crystal & space group & system & theory & remark & effective mass of electrons [m_e] \\
\hline
Al5P3As2 & R3m & - & DFT (PBEsol) & - & 0.32 \\
In$_{4}$AlP$_{2}$As$_{3}$ & Cm & - & DFT (PBEsol) & - & 0.03 \\
ZrSSe & P3m1 & sheet, 3 layers & rev-vdW-DF2 & - & 0.43 \\
AlIn$_{5}$PAs$_{5}$ & Pm & - & r2SCAN meta-GGA & - & 0.04 \\
ScGe2SbSe5 & P3m1 & - & r2SCAN meta-GGA & doubtful & 0.31 \\
ordered In$_{0.5}$Ga$_{0.5}$Se & P$\bar{3}$m1 & sheet, 1 layer & PBE+D3(BJ) & - & 0.16 \\
LuScGeSiO$_{7}$ & P1 & - & r2SCAN meta-GGA & - & 0.51 \\
InAlS$_{3}$ & R3c & - & DFT (PBEsol) & - & 0.14 \\
Zn$_{8}$Se$_{3}$STe$_{4}$ & I$\bar{4}$m2 & - & DFT (PBEsol) & - & 0.10 \\
natrite (Na$_{2}$CO$_{3}$) & - & - & DFT (PBEsol) & - & 0.61 \\
HfSn$_{2}$GeO$_{8}$ & Pmmm & - & DFT (PBEsol) & - & 0.25 \\
KCuNb$_{2}$O$_{6}$ & R32 & - & DFT (PBE) & - & 0.49 \\
Bi$_{2}$Sb$_{2}$Se$_{3}$Te$_{3}$ & Cm & - & r2SCAN+rVV10 & doubtful: the gap is so narrow that the bands may be inverted & 0.23 \\
Pb$_{4}$SnTeS$_{4}$ & Cm & - & DFT (PBEsol) & doubtful: the gap is so narrow that the bands may be inverted & 0.17 \\
Cd$_{2}$Zn$_{3}$Se$_{2}$Te$_{3}$ & R3m & - & DFT (PBE) & doubtful: the gap is so narrow that the bands may be inverted & 0.05 \\
ThSe$_{3}$ & P2$_{1}$/m & - & rVV10 & - & 0.39 \\
WMoS$_{3}$Se & Cm & sheet, 2 layers & r2SCAN+D3(BJ) & - & 0.40 \\
InVC2 & R3m & - & DFT (PBEsol) & - & 0.71 \\
SnGe$_{2}$SiO$_{8}$ & Pmmn & - & SCAN & - & 0.28 \\
ordered Mg$_{0.8}$Zn$_{0.2}$O & I4/mmm & - & DFT (PBEsol) & - & 0.34 \\
CdMgZnO$_{3}$ & Cm & - & RPBE & - & 0.21 \\
InS & P63/mmc & sheet, 3 layers & PBE+D3(BJ) & - & 0.21 \\
Pb$_{6}$S$_{3}$SeTe$_{2}$ & P2/m & - & DFT-LDA & doubtful: the gap is so narrow that the bands may be inverted & 0.13 \\
Zn$_{2}$SnGeN$_{4}$ & Pc & - & PBE+D3(BJ) & - & 0.11 \\